Computed values

r2SCAN+rVV10 run on SrZnSb3 [C2/m] finished: magnetic moment = 0.00 μB/atom
r2SCAN+rVV10 run on triclinic Ga2Te [P-1, #2] finished: magnetic moment = 0.00 μB/atom